Simulation summary

Formula, Space group, Case, Theory, Remark, Result
3C-SiC, F-43m, "Re on Si's site, charge +1, 2 unpaired electrons, no free-carrier scattering, 1e20 defects/cm³", PBEsol (partly with r²SCAN force constants) + T-matrix and Boltzmann transport, the same calculation in r2SCAN missed its lab check on dopants that give free carriers; leaves out scattering by the defect's spin or reorientation, average mass-only phonon-defect scattering rate at 2 THz 4.0 ns⁻¹; average mass-only phonon-defect scattering rate at 3 THz 58 ns⁻¹; average mass-only phonon-defect scattering rate at 4 THz 740 ns⁻¹; average mass-only phonon-defect scattering rate at 6 THz 110 ns⁻¹; average mass-only phonon-defect scattering rate at 8 THz 65 ns⁻¹; average mass-only phonon-defect scattering rate at 12 THz 68 ns⁻¹
ZnInGaO4, R3m, "Au on In's site, ordered model, neutral, 1e20 defects/cm³", PBEsol (partly with r²SCAN force constants) + T-matrix and Boltzmann transport, "the same calculation in r2SCAN missed its lab check; the real, disordered material conducts heat much less well", average mass-only phonon-defect scattering rate at 0.5 THz 0.0093 ns⁻¹; average mass-only phonon-defect scattering rate at 1 THz 0.17 ns⁻¹; average mass-only phonon-defect scattering rate at 1.5 THz 1.2 ns⁻¹; average mass-only phonon-defect scattering rate at 2 THz 20 ns⁻¹; average mass-only phonon-defect scattering rate at 3 THz 20 ns⁻¹; average mass-only phonon-defect scattering rate at 4 THz 24 ns⁻¹
wurtzite BeO, P63mc, "B on O's site, charge -3, no free-carrier scattering, 1e20 defects/cm³", r²SCAN + T-matrix and Boltzmann transport, this method missed its lab check on dopants that give free carriers, average mass-only phonon-defect scattering rate at 3 THz 0.015 ns⁻¹; average mass-only phonon-defect scattering rate at 4 THz 0.048 ns⁻¹; average mass-only phonon-defect scattering rate at 6 THz 0.24 ns⁻¹; average mass-only phonon-defect scattering rate at 8 THz 0.79 ns⁻¹; average mass-only phonon-defect scattering rate at 12 THz 6.8 ns⁻¹; average mass-only phonon-defect scattering rate at 16 THz 11 ns⁻¹
bixbyite In2O3, -, "N_O, q = -1, n_def = 1 × 10²⁰ cm⁻³, no scattering by free carriers", PBEsol (partly with r²SCAN force constants) + T-matrix and Boltzmann transport, the same calculation in r2SCAN missed its lab check on dopants that give free carriers, average mass-only phonon-defect scattering rate at 0.5 THz 5e-06 ns⁻¹; average mass-only phonon-defect scattering rate at 1 THz 7.6e-05 ns⁻¹; average mass-only phonon-defect scattering rate at 1.5 THz 0.00037 ns⁻¹; average mass-only phonon-defect scattering rate at 2 THz 0.0012 ns⁻¹; average mass-only phonon-defect scattering rate at 3 THz 0.0037 ns⁻¹; average mass-only phonon-defect scattering rate at 4 THz 0.0047 ns⁻¹
wurtzite ZnO, P63mc, "K on Zn's site, charge -1, no free-carrier scattering, 1e20 defects/cm³", r²SCAN + T-matrix and Boltzmann transport, this method missed its lab check on dopants that give free carriers, average mass-only phonon-defect scattering rate at 1.5 THz 0.14 ns⁻¹; average mass-only phonon-defect scattering rate at 2 THz 0.46 ns⁻¹; average mass-only phonon-defect scattering rate at 3 THz 5.2 ns⁻¹; average mass-only phonon-defect scattering rate at 4 THz 13 ns⁻¹
As1 Ga1, -, "Ni_Ga, charge state 0, 3 unpaired spins, defect concentration 1e20 cm⁻³", HSE06 (partly with r²SCAN force constants) + T-matrix and Boltzmann transport, "the same calculation in r2SCAN missed its lab check; leaves out scattering by the defect's spin or reorientation; from a small supercell, whose images affect the defect strongly", average mass-only phonon-defect scattering rate at 0.5 THz 0.00026 ns⁻¹; average mass-only phonon-defect scattering rate at 1 THz 0.0050 ns⁻¹; average mass-only phonon-defect scattering rate at 1.5 THz 0.037 ns⁻¹; average mass-only phonon-defect scattering rate at 2 THz 0.28 ns⁻¹; average mass-only phonon-defect scattering rate at 3 THz 1.3 ns⁻¹; average mass-only phonon-defect scattering rate at 4 THz 0.19 ns⁻¹
cubic BAs, -, "Ti_B, charge state -1, 2 unpaired electrons, off-site Ti resembling a vacancy-interstitial pair, free-carrier scattering neglected, defect concentration 1 × 10²⁰ cm⁻³", HSE06 (partly with r²SCAN force constants) + T-matrix and Boltzmann transport, "the same calculation in r2SCAN missed its lab check on dopants that give free carriers; leaves out scattering by the defect's spin or reorientation; from a small supercell, whose images affect the defect strongly", average mass-only phonon-defect scattering rate at 1.5 THz 0.056 ns⁻¹; average mass-only phonon-defect scattering rate at 2 THz 0.20 ns⁻¹; average mass-only phonon-defect scattering rate at 3 THz 1.4 ns⁻¹; average mass-only phonon-defect scattering rate at 4 THz 9.2 ns⁻¹; average mass-only phonon-defect scattering rate at 6 THz 13 ns⁻¹; average mass-only phonon-defect scattering rate at 8 THz 4.7 ns⁻¹
Si, -, "Mn_Si, q = +1, S = 2/2, without phonon–carrier scattering, n_def = 1×10²⁰ cm⁻³", r²SCAN + T-matrix and Boltzmann transport, this method missed its lab check on dopants that give free carriers; leaves out scattering by the defect's spin or reorientation, average mass-only phonon-defect scattering rate at 1 THz 0.025 ns⁻¹; average mass-only phonon-defect scattering rate at 1.5 THz 0.15 ns⁻¹; average mass-only phonon-defect scattering rate at 2 THz 0.57 ns⁻¹; average mass-only phonon-defect scattering rate at 3 THz 7.3 ns⁻¹; average mass-only phonon-defect scattering rate at 4 THz 40 ns⁻¹; average mass-only phonon-defect scattering rate at 6 THz 23 ns⁻¹
beta-Ga2O3, -, "W_Ga, octahedral Ga site, charge state +2, 1 unpaired electron, no phonon–free-carrier scattering, 1×10²⁰ cm⁻³", PBEsol (partly with r²SCAN force constants) + T-matrix and Boltzmann transport, the same calculation in r2SCAN missed its lab check on dopants that give free carriers; leaves out scattering by the defect's spin or reorientation; the longest shear waves are probably too slow, average mass-only phonon-defect scattering rate at 1 THz 0.30 ns⁻¹